Calculated properties

C₅H₆N₂O₅ (space group P1̄, #2), -2.4% biaxial strain parallel to (001) by rVV10 => conduction-band effective mass 4.65 mₑ
GdCN2F (space group Cmcm), on the lattice of LaCN2F by GGA-PBEsol => net magnetic moment μ 1.40 μB per atom
ordered NaIn₀.₅Ga₀.₅S₂ (space group Amm2, #38) by r²SCAN => heat of formation -1.05 eV atom⁻¹
CrPt9Ag2 (space group P4/mmm) by HISS => N(E) within ~0.4 eV of EF 0.503 states/eV per atom, spin polarisation near the Fermi level 3.99 %, maximum spin magnetic moment on a single atom 3.292 μ_B